HSE06 gives a germanium vacancy (V_Ge) in the vicinity of the Ge(001)-GeO2 interface (5.1 Å into the Ge from interface 1, at a site bonded to 4 Ge) (remark: one site in one model; one charge is only metastable; a nearby site is lower; a lower state of another sort isn't counted; not converged with the cell's size; this method missed its lab check) a vertical CTL (-3 → -4) referenced to the Ge VBM of 1.15 eV, an E_relax after vertical transition (-3 → -4) of 0.15 eV, a vertical CTL (-4 → -3) referenced to the Ge VBM of 0.91 eV, an E_relax after vertical transition (-4 → -3) of 0.09 eV and a configuration-coordinate difference ΔQ between the -3 and -4 charge states of 3.2 amu^½ Å.

r2SCAN+rVV10 predicts that the reaction Si-O + NH3 → Si-NH2 + H-O of one molecule with one Si-O bond in amorphous SiOₓ with x = 1.5 (modelled as Si44O66) (mean over 3 typical bonds) (remark: barely checked against measurements; the glass is a bond-switching model; probably about 0.2 eV too low, to judge by coupled cluster on molecules) has a reaction barrier measured from the free molecule and the empty glass of 1.84 eV.

harmonic transition-state theory on rev-vdW-DF2 predicts that the reaction SiBrI* → SiI* + Br* on Si-terminated HfSi(210) (axes b < c < a) (remark: this method missed its lab check on barriers) has a log10(kf/s⁻¹) at 200 °C of 11.5, a log10(kf/s⁻¹) at 300 °C of 11.7, a log10(kf/s⁻¹) at 400 °C of 11.9 and a log₁₀(k_−1/s⁻¹), reverse step, per site with θ = 1 for each reacting adsorbate, T = 300 °C of 10.2.

r²SCAN predicts that a Mg–Te defect pair (MgGa–TeP) in gallium(III) phosphide (charge 0, atom: Ga with 3 P at 2.33 to 2.34 Å and 1 Te at 2.61 Å, 2.6 Å from the defect) has a Ga Bader charge q (ground state) of 0.76 e and a shift in the QTAIM atomic charge of Ga from its value in the defect-free crystal of -0.04 e.

HSE06 predicts that a Na–vacancy defect pair (NaCd–VCd) in cadmium(II) telluride (in its lowest form at each charge) (remark: the pair may not be bound; not checked against measurements) has a (3-/1-) CTL above the VBM of 1.12 eV.

HSE06 on r2SCAN geometries gives Be-doped 4H-SiC (P6₃mc, 1.56% of C sites substituted, 7.6×10²⁰ cm⁻³) (periodic array of neutral dopants, site beside 4 Si (quasi-cubic), at the undoped r2SCAN lattice, site symmetry 3m, no spin-orbit coupling) (remark: not checked against measurements; another form is close in energy, and other methods may prefer it; the valence band edge is ill-defined) a calculated Ē_IB,maj − E_VBM of the lowest in-gap impurity band of 0.25 eV, a calculated EIB,bottom − EV for the lowest majority-spin impurity band in the gap of 0.13 eV, a calculated lowest spin-majority gap impurity band, upper edge above the VBM of 0.62 eV, an occupation of the lowest in-gap majority-spin impurity band of 100 %, a Be character of the lowest majority spin in-gap impurity band of 25 % and a share on Be's neighbours of the lowest majority-spin impurity band in the gap of 27 %.

TASK on r2SCAN geometries predicts that 1.56 at.% Cd-substituted Ge (Fd-3m, impurity density 6.8×10²⁰ cm⁻³) (periodic array of neutral dopants, at the undoped r2SCAN lattice, no spin-orbit coupling, conduction band edge taken at L) (remark: the same calculation in HSE06 missed its lab check; the band is ill-defined at some k-points; the Fermi level is uncertain) has a blue shift of the absorption edge of 0.681 eV.

PBEsol gives the band of the symmetric Si-Cl stretch of Cl bonded to Si (mixed with the Si-Si stretch of Si bonded to three Cl and Si; the higher in wavenumber of 2 such; one mode per cell) at the reacting site after the step SiHCl3(g) → SiCl3* + H* (at the two atoms of one dimer (bare Si and bare Si)) on clean Si(001)-2×1 (2.4 nm² cell) (remark: the product may have lower forms) a harmonic frequency of 530 cm^-1.

r2SCAN with semicore states gives an O atom (bonded to 1 In and 2 Ga at 1.80 to 2.16 Å) in amorphous In-Ga oxide (In:Ga = 2:1) (defect-free, quenched sample 5) (remark: such values missed their lab check; a learned potential made the glass) a ¹⁷O quadrupolar coupling constant C_Q of 5.27 MHz.

RPBE at r2SCAN's lattice predicts that a N–H defect pair (N(O)–H(i)) in cubic yttrium(III) oxide (Ia-3) (charge 0, C1 symmetry, local vibrational mode: the highest of 3, mainly a stretch of N-H) has a harmonic vibrational frequency of 3213 cm^-1.

HSE06 predicts that oxygen vacancy (V_O) in the vicinity of the SiO2/GaN(1-100) interface (0.7 Å into the amorphous SiO2 from interface 1, at a site bonded to 1 Ga + 1 Si) (remark: one site in one model; this method missed its lab check) has a Hubbard U of the defect level, U_eff, with q = +1 as the middle charge state of 0.88 eV.

harmonic transition-state theory on r2SCAN+rVV10//rev-vdW-DF2 predicts that the reaction SiHCl3* → SiCl3* + H* on Si-terminated C54-TiSi2(111) precovered with 8.8 CH3 per nm² (1.36 nm² cell) (remark: the same calculation in rev-vdW-DF2 missed its lab check on clean surfaces' barriers; the barrier may be too high, as the path starts above the reactants' lowest state; the surface itself rearranges; the layer rearranges into a higher form than its reference, and a lower one may exist; may include a further rebuilding of the surface; a lower path, on which other bonds change too, may exist; the barrier may be too low, as DFT didn't follow the whole path; may be too fast, as any rise to the separated fragments isn't counted) has a log10 of the reactive uptake coefficient at 300 °C, excluding site blocking by the layer of -15.2.

r²SCAN gives a Ge dangling bond bonded to two Si atoms and one Ge atom near the interface between SiO2 and fully relaxed Si0.5Ge0.5(001) (0.5 Å into the Si0.5Ge0.5 from interface 2, total charge 0, reaction: Ge-H → H in one of that atom's back bonds) (remark: one path at one site in one model; the products have a lower arrangement; the same calculation in HSE06 missed its lab check) an energy of the transition state relative to the final state of 0.05 eV and a reaction energy of 1.36 eV.

r2SCAN on HSE06 geometries gives Zn on Hf's site in HfZrO4 (Pc) (polar orthorhombic phase, Hf and Zr in alternate (001) planes, charge -1, spin 1/2, about C1 symmetry, nucleus: Hf with 7 O at 2.03 to 2.27 Å, 4.69 Å from the atom with the most spin) (remark: this charge is never the stable one) a N↑ − N↓ in the atom's Voronoi cell of 0.001 electrons.

DD-r2SCAN predicts that an As–As defect pair (AsGe–AsGe) in germanium (in its lowest form at each charge) (remark: the pair may not be bound) has a (1+/2+) CTL above the VBM of 0.13 eV, a pressure coefficient of ε(+2/+1) − EV of 8 meV/GPa and a linear pressure coefficient of E_CBM − ε(+2/+1) of 41 meV/GPa.

ωB97M-V/C-PCM//B3LYP-D4 gives water-induced Si-C bond scission in the SiF3-CH2Si(OH)3 cluster model of SiC or SiCO in aqueous solution (3 further explicit waters, in pure water, associative path) (remark: this method missed its lab check; no saddle was found, so a constrained structure stands in for it) a relative Gibbs energy of TS1 (Si-O formation, 25 °C, separated reactants taken as zero) of 24.8 kJ/mol.